A Zn substitutional in Si-I (spin state with total moment 1 μB for defect charge -1 and 0 μB for defect charge -2) was studied in r2SCAN (remark: this level is far from its measurements), where its mass-weighted lattice relaxation ΔQ between the -1 and -2 charge states equals 0.94 amu^½ Å and its largest shift in atomic position between the relaxed -1 and -2 charge states equals 0.05 angstrom. Interstitial H in Si2N2O in Cmc21 (net spin 1 μB at charge 0 and 0 μB at charge -1) was studied in HISS (remark: one charge is never the lowest (negative U)), where its mass-weighted lattice relaxation ΔQ between the 0 and -1 charge states equals 3.50 amu^½ Å and its largest shift in atomic position between the relaxed 0 and -1 charge states equals 1.43 angstrom.